With r2SCAN meta-GGA, we obtain for triclinic Hf6RuN [P-1] a DOS at the Fermi level of 0.45 per eV per atom.
Calculations on TaNb6W [Amm2] with r2SCAN meta-GGA yield a DOS at the Fermi level of 1.16 per eV per atom.
Calculations on RaMg3Pb2 [C2/m] with r2SCAN meta-GGA yield a DOS at the Fermi level of 0.25 per eV per atom.
Calculations on hexagonal La2Mg6Ga3 [P-62m] with r2SCAN meta-GGA yield a DOS at the Fermi level of 0.53 per eV per atom.
With r2SCAN meta-GGA, we obtain for tetragonal TiPt6Zn [P4/mmm] a DOS at the Fermi level of 0.66 per eV per atom.
Calculations on tetragonal BaYSn2 [P4/mmm] with r2SCAN meta-GGA yield a DOS at the Fermi level of 0.48 per eV per atom.
With r2SCAN meta-GGA, we obtain for monoclinic Ca3AgZn3 [C2/m] a DOS at the Fermi level of 0.67 per eV per atom.
Calculations on tetragonal Zr6NbAu [I4/mmm] with r2SCAN meta-GGA yield a DOS at the Fermi level of 1.07 per eV per atom.
With r2SCAN meta-GGA, we obtain for rhombohedral CaNi4P2 [R-3m] a DOS at the Fermi level of 0.57 per eV per atom.
With r2SCAN meta-GGA, we obtain for monoclinic La2MnFe2 [C2/m] a DOS at the Fermi level of 0.80 per eV per atom.
Calculations on orthorhombic LaMg7Al5 [Imm2] with r2SCAN meta-GGA yield a DOS at the Fermi level of 0.40 per eV per atom.
Calculations on tetragonal Ti2CrPd [P4/mmm] with r2SCAN meta-GGA yield a DOS at the Fermi level of 0.63 per eV per atom.
With r2SCAN meta-GGA, we obtain for tetragonal LaPdCuAs2 [I-4m2] a DOS at the Fermi level of 0.48 per eV per atom.
Calculations on cubic LaYAuZn [F-43m] with r2SCAN meta-GGA yield a DOS at the Fermi level of 0.60 per eV per atom.
Calculations on orthorhombic CaAgGa2 [Cmcm] with r2SCAN meta-GGA yield a DOS at the Fermi level of 0.28 per eV per atom.
Calculations on tetragonal LaAg3Au [I4mm] with r2SCAN meta-GGA yield a DOS at the Fermi level of 0.41 per eV per atom.
With r2SCAN meta-GGA, we obtain for orthorhombic ordered ZnIn0.5Ga2.5 [Immm] a DOS at the Fermi level of 0.33 per eV per atom.
Calculations on BaThTe4 [C2/m] with r2SCAN+rVV10 yield a DOS at the Fermi level of 0.086 per eV per atom.
With r2SCAN meta-GGA, we obtain for Sr8MgPd2 [C2/m] a DOS at the Fermi level of 0.87 per eV per atom.
Calculations on hexagonal RhSn [P6/mmm] with r2SCAN meta-GGA yield a DOS at the Fermi level of 0.27 per eV per atom.
Calculations on tetragonal Zr2Ni3PtSi4 [P-4m2] with r2SCAN meta-GGA yield a DOS at the Fermi level of 0.40 per eV per atom.
Calculations on orthorhombic Nb3Cu4Si4 [Immm] with r2SCAN meta-GGA yield a DOS at the Fermi level of 0.34 per eV per atom.
With r2SCAN meta-GGA, we obtain for trigonal YRh3In2 [P-3m1] a DOS at the Fermi level of 0.30 per eV per atom.
Calculations on CaAl2Sn2 [P-3m1] with r2SCAN meta-GGA yield a DOS at the Fermi level of 0.14 per eV per atom.
Calculations on orthorhombic PdAu5In2 [Pbam] with r2SCAN meta-GGA yield a DOS at the Fermi level of 0.34 per eV per atom.
With r2SCAN meta-GGA, we obtain for tetragonal Y2Co14B [P42/mnm] a DOS at the Fermi level of 0.84 per eV per atom.
Calculations on La2SnP [Cmcm] with r2SCAN+rVV10 yield a DOS at the Fermi level of 0.48 per eV per atom.
Calculations on cubic Sc3CBi [Pm-3m] with r2SCAN meta-GGA yield a DOS at the Fermi level of 0.63 per eV per atom.
With r2SCAN meta-GGA, we obtain for tetragonal Sr2Au4Sn3Sb [P-4m2] a DOS at the Fermi level of 0.38 per eV per atom.
With r2SCAN meta-GGA, we obtain for monoclinic ordered FeSb0.5As1.5 [Pm] a DOS at the Fermi level of 0.21 per eV per atom.
With r2SCAN meta-GGA, we obtain for orthorhombic SrPdAl3 [Pnma] a DOS at the Fermi level of 0.34 per eV per atom.
Calculations on tetragonal La2Ir3AlSi4 [P-4m2] with r2SCAN meta-GGA yield a DOS at the Fermi level of 0.55 per eV per atom.